| Formula | Space group | Functional | Result |
|---|---|---|---|
| LiPbP | R-3m | r²SCAN+rVV10 | hole mass (in the ab plane) 0.73 m_e; hole mass (along c) 0.24 m_e |
| Ag3ClS3Te | No. 160 | r²SCAN+rVV10 | hole mass (in the ab plane) 1.2 m_e; hole mass (along c) 0.86 m_e |
| CrNaS4Ti | No. 8 | r2SCAN meta-GGA | hole mass (along c) 0.36 m_e; hole mass (along b) 0.96 m_e; hole mass (normal to the bc plane) 36 m_e |
| BaI6O18Zr | No. 2 | r2SCAN meta-GGA | hole mass (at 16° from [110]) 10 m_e; hole mass (at 9° from c) 18 m_e; hole mass (at 20° from [1−10]) 23 m_e |
| K2HgSnPo4 | I-42m | r²SCAN+rVV10 | hole mass (in the ab plane) 1.2 m_e; hole mass (along c) 0.22 m_e |
| Ag3NbSe2Te2 | No. 35 | r²SCAN+rVV10 | hole mass (along a) 0.42 m_e; hole mass (along c) 0.52 m_e; hole mass (along b) 0.86 m_e |
| BaCr2O8Tl2 | No. 166 | r2SCAN meta-GGA | hole mass (in the ab plane) 1.2 m_e; hole mass (along c) 3.1 m_e |
| AuF6Rb | No. 166 | r2SCAN meta-GGA | hole mass (in the ab plane) 4.5 m_e; hole mass (along c) 10 m_e |
| silver tungsten sulfide (Ag2WS4) | No. 111 | r²SCAN+rVV10 | hole mass (in the ab plane) 0.58 m_e; hole mass (along c) 3.0 m_e |
| silicon nitride imide (Si2N3H) | No. 36 | r2SCAN meta-GGA | hole mass (along a) 2.1 m_e; hole mass (along c) 2.1 m_e; hole mass (along b) 2.5 m_e |
| CeGdZn2As2O2 | P4mm | r2SCAN meta-GGA | hole mass (in the ab plane) 10 m_e; hole mass (along c) 26 m_e |
| AuPS2 | Cm | r²SCAN+rVV10 | hole mass (along b) 0.41 m_e; hole mass (at 11° from a) 1.1 m_e; hole mass (at 11° from the normal to the ab plane) 7.0 m_e |